Simulation summary

a collision-limit estimate on CCSD(T)//PBE0-D3(BJ) with Lindemann falloff predicts that the gas-phase reaction Al(N(CH3)2)2(CH3O) → Al(N(CH3)2)(CH3N)(CH3O) + CH3 (remark: not checked against measurements) has a decadic logarithm of the maximum rate coefficient in s⁻¹ at 300 °C in 100 Pa of N2 of -13.4.
DFT-r2SCAN gives one added water molecule (whole or as two hydroxyls) in amorphous InGaZnO4 (cooled at 270 K/ps) (at a site beside a void where it rests at charge 0 as two hydroxyls, with O bonded to Zn at 2.12 Å, In at 2.20 Å, In at 2.26 Å, and O bonded to Zn at 1.92 Å, In at 2.10 Å, Fermi level at the conduction band minimum, against water vapour) (remark: a learned potential made the glass; not checked against measurements, and a related check on crystals missed; without dispersion; one site in one model) a formation energy at charge 0 of -1.92 eV.